Calculated properties

We ran HSE06 on PbSi3Te4 [R3m] and found that its calculated lowest direct bandgap is 0.78 eV.